First-principles data

[transition-state theory on r²SCAN+rVV10] individual gold atom adsorbed on the (111) surface of platinum under an equibiaxial compressive strain of 3% (remark: not checked against measurements; the adatom is partly embedded, or the surface buckles under it; probably depends on the cell's size; the program warned about an electronic state; the prefactor is assumed, and may be tenfold off; only a scale, as the barrier is under 3 kT): rate per path of hopping in the easiest direction (400 °C) = 1.1e+12 s⁻¹
[LC-ωPBE-D3(BJ)/SMD//B3LYP-D4] aqueous Si-Ge scission with OH⁻ as the etching species (SiH2(GeH3)-GeH3 cluster for SiGe), 6 additional explicit H₂O, etchant at 1 mol L⁻¹, associative reaction path (remark: this method missed its lab check; the change with temperature is unreliable; ωB97M-V's barriers for Ge and SiGe are far above those from measured etch rates): log10 of the Eyring rate per bond in s⁻¹ (80 °C, 1 mol/L of etchant) = 1.1
[HSE06] 4H-SiC [P6_3mc], vanadium substituting for Si complexed with interstitial F, energetically preferred configuration in each charge state (remark: not checked against measurements): lowest principal value of the elastic dipole (positive if it expands the crystal) (charge 0) = 13.7 eV, middle principal value of the elastic dipole (positive if it expands the crystal) (charge 0) = 14.6 eV, highest principal value of the elastic dipole (positive if it expands the crystal) (charge 0) = 16.3 eV
[HSE06 ΔSCF on r²SCAN+rVV10 geometries] clean amorphous Al2O3, C atom (in C2H6Ga; bonded to 3 H and Ga; one of 2 alike) of reacted GaMe3 (split into C2H6Ga (on O) and CH3 (on Al)), coverage = 0.90/nm2 (remark: its lab check passed, but had no case like this; one small patch, and a learned potential made the glass; other products may be lower): core-level C 1s binding energy (from the vacuum level of the adsorbate-free surface, calibrated to one measured line) = 289.23 eV
[rev-vdW-DF2//r²SCAN+rVV10] C2H4 on clean Si0.5Ge0.5(100), p(2×2) reconstruction with asymmetric (buckled) dimers, intact molecule, surface coverage 0.82 nm^-2 (remark: the same calculation in r2SCAN+rVV10 missed its lab check; one random arrangement of the alloy): adsorption energy (negative if bound) = -1.43 eV
[G0W0@ωB97X-D3(BJ)//ωB97X-D3(BJ)] gaseous Ti(allyl)Cl3, name: (allyl)trichlorotitanium (remark: not checked against measurements): binding energy of occupied level 7 (counted from the highest, with levels of like energy grouped) = 12.8 eV, binding energy of occupied level 8 (counted from the highest, with levels of like energy grouped) = 13.6 eV, binding energy of occupied level 9 (counted from the highest, with levels of like energy grouped) = 14.5 eV, binding energy of occupied level 10 (counted from the highest, with levels of like energy grouped) = 16.0 eV, binding energy of occupied level 11 (counted from the highest, with levels of like energy grouped) = 17.5 eV, binding energy of occupied level 12 (counted from the highest, with levels of like energy grouped) = 19.8 eV
[HSE06 on r²SCAN geometries] a-InGaZnO (In:Ga:Zn = 2:3:1), In atom (bonded to 6 O at 2.12 to 2.36 Å), pristine, quenched model 3 (remark: such values missed their lab check, which had only other elements; a learned potential made the glass): quadrupole coupling C_Q of ¹¹⁵In = 235 MHz
[RPBE ΔSCF on r²SCAN+rVV10 geometries] pristine copper (111) substrate, F atom (bonded to Ga, and to Cu of the surface; one of 2 alike) of intact adsorbed GaF3, coverage = 1.14/nm2 (remark: its lab check passed, but had no case like this): core-level F 1s binding energy (from the Fermi level, calibrated to one measured line) = 683.25 eV
[HSE06] substitutional aluminum (Al_Hf) near the interface in an amorphous HfO2-on-Al2O3 stack, both layers amorphous, z = 1.1 Å into a-HfO2 (z = 0 at interface 2), bonding neighbors: 6 O (remark: one site in one model; a metastable level; this method missed its lab check): transition level above valence band of amorphous HfO2 (0/-1) = 1.06 eV, transition level below conduction band of amorphous HfO2 (0/-1) = 4.49 eV, transition level above valence band of amorphous Al2O3 (0/-1) = 0.81 eV, transition level below conduction band of amorphous Al2O3 (0/-1) = 4.62 eV
[LAK on r²SCAN geometries] low-density amorphous InGaZnO4 (4.75 g/cm³), O atom (bonded to 2 In and 2 Zn; 3.66 Å from the defect) at an O vacancy with one H 3.0 Å away (charge -1; as H on metal; the missing O was bonded to 2 In and 1 Zn; the metals nearest to the vacant site are In at 1.4 Å, In at 2.4 Å, Zn at 2.6 Å, Ga at 3.1 Å and In at 3.7 Å) (remark: such values missed their lab check; a learned potential made the glass; metals trap two of the electrons, and in HSE06 such forms are almost never as stable as charge +1): quadrupole coupling C_Q of ¹⁷O = 2.24 MHz
[one-shot HSE06 on r²SCAN+rVV10 orbitals and geometries] slab model of the antipolar orthorhombic Pbca ZrO2 (001) surface (free-standing, 6 cation layers), Miller indices on a 10.1 × 5.3 × 5.1 Å lattice, bare, 1 Ge dopant(s) on Zr sites per 53 Å², dopants in the first cation plane (remark: not checked against measurements; the k-mesh can miss a band edge): ionisation energy (face near the dopants) = 8.04 eV, ionisation energy (far face) = 7.74 eV, electron affinity (face near the dopants) = 2.95 eV, electron affinity (far face) = 2.66 eV, computed band gap (counting any surface states) = 5.1 eV
[r2SCAN] HfZrO4 [Pc], La on Zr's site next to W on Hf's site, an ordered alloy, in its lowest form at each charge (remark: not checked against measurements): relaxation volume (charge +1, Fermi level at the valence band top) = 9.9 Å³, relaxation volume (charge +1, Fermi level at the conduction band bottom) = 12.0 Å³, slope of the formation energy with tensile biaxial strain in the (001) plane (charge +1, Fermi level at the valence band top) = -195 meV/%, slope of the formation energy with tensile strain under uniaxial stress along [100] (charge +1, Fermi level at the valence band top) = -87 meV/%
[r²SCAN+rVV10] (001) surface of monoclinic HfO2, hydroxylated with 7.6 bridging OH per nm², reaction O-TaCl4* + H2O → O-TaCl3(OH)* + HCl (co-reactant's ligand exchange; following O-H* + TaCl5 → O-TaCl4* + HCl; the grafted Ta is bonded to two O of the surface), calculated in a cell of 1.06 square nanometers (remark: not checked against measurements): adsorption energy before reaction (negative if bound) = -1.26 eV, reaction energy (from the separated reactants to the separated products, at the best site found) = -0.29 eV
[r2SCAN] Pd_Zr in a-ZrB2, avg. over sites (remark: a learned potential made the glass): Bader charge of Pd = -0.39 e, Bader volume of Pd = 17.4 Å³, magnetic moment of Pd = 0 μB, distance from Pd to its nearest atom = 2.22 Å
[B2GP-PLYP-D3(BJ)//ωB97X-D3(BJ)] gaseous Cu(nacnac)(PF3), name: (N,N'-dimethyl-2,4-pentanediiminato)(trifluorophosphine)copper (remark: not checked against measurements; spin-contaminated): vertical ionization energy = 7.07 eV, adiabatic ionization energy = 6.92 eV
[harmonic transition-state theory on RPBE//rev-vdW-DF2] reaction Ru(CH2CHCH2)2(cod)* → Ru(CH2CHCH2)(cod)* + CH2CHCH2* on Ru(0001) precovered with 1.9 CH2CHCH2 per nm², 1.59 nm² cell, cod: 1,5-cyclooctadiene (remark: the path may rise further; a lower path may have been missed; any barrier to entering the layer is left out; only an estimate, as no saddle converged; may be too fast, as any rise to the separated fragments isn't counted): log10 of the reaction probability per collision from the gas (300 °C, if the layer doesn't block it) = -16.7
[HSE06 on r²SCAN geometries] a-In-Zn-O (cation ratio In:Zn = 1:2), O atom (bonded to 2 In and 1 Zn; to 2 In and 2 Zn without the defect; 3.93 Å from the defect) at an O vacancy (charge 0; the missing O was bonded to 2 In and 1 Zn; nearest metals Zn at 1.6 Å, In at 1.7 Å, In at 1.8 Å, In at 3.3 Å and Zn at 3.6 Å) (remark: such values missed their lab check; a learned potential made the glass): quadrupole coupling C_Q of ¹⁷O = 4.34 MHz
[HSE06 on r²SCAN geometries] a-In-Ga-O (cation ratio In:Ga = 2:1), In atom (bonded to 5 O and 1 H; to 6 O without the defect; 2.07 Å from the defect) at interstitial H (charge -1; as H on metal; nearest metals Ga at 1.6 Å, In at 2.1 Å, In at 2.6 Å, In at 3.2 Å and In at 3.5 Å) (remark: such values missed their lab check, which had only other elements; a learned potential made the glass; usually not the lowest form at this charge; the sign means little, as η is near 1): quadrupole coupling C_Q of ¹¹⁵In = 257 MHz
[CCSD(T)//ωB97X-D3(BJ)] gas-phase dissociative ionization e⁻ + SeCl(NHtBu) → Se(NHtBu) + Cl⁺ + 2 e⁻ (remark: not checked against measurements): thermochemical threshold energy at 0 K = 15.43 eV
[HSE06] wurtzite GaN [P63mc], Ca on Ga's site next to Zn on Ga's site, charge -1, spin 1/2, about Cs symmetry, nucleus: Ga with 4 N at 1.94 to 1.95 Å, 3.35 Å from the atom with the most spin (remark: the isotropic part lacks core polarization): principal ⁶⁹Ga hyperfine value (smallest in size) = -7.06 MHz, principal ⁶⁹Ga hyperfine value (middle in size) = -8.31 MHz, principal ⁶⁹Ga hyperfine value (largest in size) = -8.75 MHz
[HISS] interstitial H near the interface of SiO2 on relaxed Si0.25Ge0.75(001), in a-SiO2, 1.0 Å from interface 2, nearest neighbours 1 Ge + 1 Si (q = +1) and 1 Si (q = -1) (remark: one site in one model; its depth differs with its charge; the same calculation in HSE06 missed its lab check): transition level above valence band of Si0.25Ge0.75 (+1/-1) = 0.72 eV
[binary-encounter-Bethe (BEB) theory on G0W0 levels//ωB97X-D3(BJ)] gaseous SiCl3(NCO), name: trichloro(isocyanato)silane (remark: this method missed its lab check): peak total electron-impact ionization cross section = 16.4 Å²
[r²SCAN+rVV10] reduced-density amorphous SiO2, reaction Si-O + HCl → Si-Cl + H-O of one molecule with one Si-O bond, for one representative 1.62 Å Si–O bond, attacked Si coordinated by 4 O, leaving O by 2 Si, Si–O–Si angle 123° (remark: the glass is a bond-switching model; rough, as the saddle's unstable mode wasn't resolved): zero-point correction to the transition-state energy (relative to the free gas and the empty glass) = 0.12 eV
[r2SCAN] TiTaN2 [I4_1/amd], Ag_i diffusion, ordered phase of the alloy: Bader charge of Ag (at the transition state) = 0.27 e, magnetic moment of Ag (at the transition state) = 0 μB, relaxation volume (at the transition state) = 27.1 Å³, shortest Ag-N distance (at the transition state) = 1.96 Å, shortest Ag-Ti distance (at the transition state) = 2.21 Å, shortest Ag-Ta distance (at the transition state) = 2.35 Å